{"formula": "insertion reaction Ti(CH3)Cl3 + SiCl2 → Ti(SiCl2CH3)Cl3 in the gas phase", "xc": "CCSD(T)//ωB97X-D3(BJ)", "remark": "the same calculation in ωB97M-V missed its lab check on activation energies; its basis overbinds saddles with such heavy atoms, so the barrier is probably too low", "singlet TS enthalpy relative to isolated reactants (T = 298 K) [kJ mol⁻¹]": 5.5}
{"formula": "HfSiO4", "sg": "I4_1/amd", "case": "Hf-site Y complexed with Hf-site Y, charge 0, spin 1, about C2h symmetry, nucleus: O with 1 Si at 1.68 Å and 2 Y at 2.35 to 2.45 Å, with the most spin, mean of 2 alike", "xc": "HSE06", "smallest-magnitude principal value of the ¹⁷O hyperfine tensor [MHz]": 36.3, "¹⁷O A-tensor eigenvalue of intermediate magnitude [MHz]": 37.3, "principal component of A(¹⁷O) with the largest absolute value [MHz]": -139, "core correction A1c to the ¹⁷O Fermi-contact hyperfine coupling [MHz]": 49.2}
{"formula": "C_O near the a-HfO2/a-In3GaZn2O8 interface", "case": "0.5 Å from interface 1 on the amorphous In3GaZn2O8 side", "xc": "HISS", "remark": "one site in one model; shallow levels aren't counted; the defect moves or rebonds away from this site; includes a wider rearrangement of the stack", "energetically favored charge state with the Fermi level at the top of the valence band of amorphous In3GaZn2O8 [e]": 6, "equilibrium charge state at EF = EC in a-In3GaZn2O8 [e]": 2}
{"formula": "reaction Ni(CH2CHCH2)(Cp)* → Ni(CH2CCH2)(Cp)* + H* on Ni-terminated δ-Ni2Si(100) (axes b < a < c) precovered with 2.9 N(CH3)2 per nm²", "case": "lateral cell area: 1.05 nm²", "xc": "harmonic transition-state theory on RPBE//rev-vdW-DF2", "remark": "the layer rearranges into a higher form than its reference, and a lower one may exist; may be too fast, as any rise to the separated fragments isn't counted", "log10 γ (reaction probability per gas-phase collision with the surface, no blocking by the layer, 300 °C)": -29.5}
{"formula": "O vacancy close to the o-Hf0.5Zr0.5O2(100)/a-Al2O3 heterointerface", "case": "0.1 Å into the orthorhombic Hf0.5Zr0.5O2 from interface 2, total charge +1, reaction: H in the O vacancy → the vacancy + H on a nearby anion", "xc": "r2SCAN", "remark": "one path at one site in one model; the reactants have a lower arrangement; the products have a lower arrangement; not checked against measurements", "reaction energy, ΔE [eV]": 2.69}
{"formula": "K on Ru's site in amorphous Ru70Ta30", "case": "mean over sites", "xc": "PBEsol on r2SCAN geometries", "remark": "not checked against measurements; a learned potential made the glass; only 1 site gave a value; sites were chosen for an easy hop of the host's atom", "migration barrier into a neighboring Ru vacancy [eV]": 0.27}
{"formula": "O interstitial defect near the Al2O3–Al0.25Ga0.75N(0001) interface", "case": "3.8 Å into a-Al2O3 from interface 1, Ga-face Al0.25Ga0.75N(0001)/a-Al2O3, bonded to 2 Al + 1 O for q = 0, to 3 Al for q = -2", "xc": "r2SCAN", "remark": "one site in one model; the same calculation in HSE06 missed its lab check", "0/-2 trap level above the Al0.25Ga0.75N valence band edge [eV]": 0.91}
{"formula": "Si", "case": "substitutional Se atom complexed with a substitutional Al atom, charge 0, spin 1/2, about C3v symmetry, nucleus: Al with 3 Si at 2.41 Å and 1 Se at 2.55 Å, part of the defect, 4.04 Å from the atom with the most spin", "xc": "r2SCAN on HSE06 geometries", "remark": "probably depends on the cell's size; the isotropic part lacks core polarization", "isotropic component of the aluminum-27 hyperfine interaction [MHz]": 5.33, "²⁷Al anisotropic hyperfine constant b (A∥ = a + 2b) [MHz]": 1.96}